DFT results

Q: What does r2SCAN give for the (100) surface of PbAl2O4 in Ama2?
A: The VBM depth below vacuum is 6.4 eV.

Task: estimate the HSE06 result for BaY2ZnO5 in Pnma.
Answer: computed E_g 4.7 eV

Task: estimate the r2SCAN result for hexagonal intermetallic LaNiZn(101̄0) surface in P6̄2m, #189 (NSP calculation).
Answer: E_surf 1.1 J/m²

Q: What does RPA, on RPBE's structures give for the (01-11) surface of Nb2C in P-3m1?
A: The ΔE_ads of OH at the RPA level is -2.30 eV.